In2Pt3RhY2 in P3m1 | DFT-r2SCAN | electric field gradient Vzz at Rh -7.94 ×10²¹ V/m² | asymmetry parameter η of the Rh EFG tensor 0.00
MoHoB4 in Pbam | DFT-r2SCAN | electric field gradient Vzz at Mo -2.98 ×10²¹ V/m² | asymmetry parameter η of the Mo EFG tensor 0.40 | magnitude of the Mo quadrupole coupling constant 1.59 MHz | highest ν_NQR(Mo) 0.462 MHz
NaPuO5P in C2/c | r2SCAN+U | electric field gradient Vzz at Na -2.16 ×10²¹ V/m² | asymmetry parameter η of the Na EFG tensor 0.37 | magnitude of the Na quadrupole coupling constant 5.43 MHz | highest ν_NQR(Na) 2.77 MHz | electric field gradient Vzz at P -0.41 ×10²¹ V/m² | asymmetry parameter η of the P EFG tensor 0.52
TlKCs2F6 in Fm-3m | DFT-r2SCAN | electric field gradient Vzz at Cs 0.00 ×10²¹ V/m² | electric field gradient Vzz at K 0.00 ×10²¹ V/m² | electric field gradient Vzz at Tl 0.00 ×10²¹ V/m² | electric field gradient Vzz at F 8.43 ×10²¹ V/m² | asymmetry parameter η of the F EFG tensor 0.00
Sn4InBa in Immm | DFT-r2SCAN | electric field gradient Vzz at Ba 2.71 ×10²¹ V/m² | asymmetry parameter η of the Ba EFG tensor 0.61 | magnitude of the Ba quadrupole coupling constant 15.5 MHz | highest ν_NQR(Ba) 8.21 MHz | electric field gradient Vzz at In 5.20 ×10²¹ V/m² | asymmetry parameter η of the In EFG tensor 0.99
GaCo8Y3 in R3m | DFT-r2SCAN | electric field gradient Vzz at Ga -1.09 ×10²¹ V/m² | asymmetry parameter η of the Ga EFG tensor 0.00 | magnitude of the Ga quadrupole coupling constant 4.52 MHz | highest ν_NQR(Ga) 2.26 MHz
FrLuZnTe3 in Cmcm | r2SCAN+rVV10 | electric field gradient Vzz at Zn -2.52 ×10²¹ V/m² | asymmetry parameter η of the Zn EFG tensor 0.61 | magnitude of the Zn quadrupole coupling constant 7.43 MHz | highest ν_NQR(Zn) 2.10 MHz
BaSnTeO6 in P312 | DFT-r2SCAN | electric field gradient Vzz at Ba -10.8 ×10²¹ V/m² | asymmetry parameter η of the Ba EFG tensor 0.00 | magnitude of the Ba quadrupole coupling constant 61.4 MHz | highest ν_NQR(Ba) 30.7 MHz | electric field gradient Vzz at Sn 5.18 ×10²¹ V/m² | asymmetry parameter η of the Sn EFG tensor 0.00
PtIn6Ga2O8 in Fm-3m | DFT-r2SCAN | electric field gradient Vzz at Pt 0.00 ×10²¹ V/m² | electric field gradient Vzz at In -14.9 ×10²¹ V/m² | asymmetry parameter η of the In EFG tensor 0.00 | magnitude of the In quadrupole coupling constant 279 MHz | highest ν_NQR(In) 46.5 MHz | electric field gradient Vzz at Ga 0.00 ×10²¹ V/m²
Zr3Mn2Ga6 in Pmmn | DFT-r2SCAN | electric field gradient Vzz at Mn 3.89 ×10²¹ V/m² | asymmetry parameter η of the Mn EFG tensor 0.18 | magnitude of the Mn quadrupole coupling constant 31.0 MHz | highest ν_NQR(Mn) 9.25 MHz
CrAc6Ge2S14 in P1 | r2SCAN+rVV10 | electric field gradient Vzz at Cr -4.79 ×10²¹ V/m² | asymmetry parameter η of the Cr EFG tensor 0.05 | magnitude of the Cr quadrupole coupling constant 17.4 MHz | highest ν_NQR(Cr) 8.70 MHz
W5Nb2Ta4 in P-1 | DFT-r2SCAN | electric field gradient Vzz at Nb -2.77 ×10²¹ V/m² | asymmetry parameter η of the Nb EFG tensor 0.88 | magnitude of the Nb quadrupole coupling constant 21.4 MHz | highest ν_NQR(Nb) 3.33 MHz